## α-quartz SiO2(0001) with 9.7 geminal silanols per nm², band of the antisymmetric Si-O stretch of OH bonded to Si (mixed with the bend of OH bonded to Si; 2 modes per cell) at the reacting site before the step O-H* + HfCl4 → O-HfCl3* + HCl, 1.4 nm² cell
rev-vdW-DF2 results
average bond length for the stretching mode: 1.637 Å